compound & system & functional & remark & shortest Ni–Al bond length [Å] & maximum Ni–Al bond length [Å] & smallest bond length d(Ni–Ni) [Å] & longest Ni-Ni bond distance [Å] & Ni–Se bond length to the adsorbate [Å] \\
\hline
pristine NiAl(110) & surface Ni atom (bonded to 6 Al and 4 Ni, and to Se of the adsorbate; level with the adsorbate-free surface's top heavy atom) beside intact adsorbed H2Se, adsorbate coverage of 1.08 per nm² & r2SCAN+rVV10 & at best metastable, as a reacted form is lower & 2.50 & 2.54 & 2.90 & 2.94 & 2.41 \\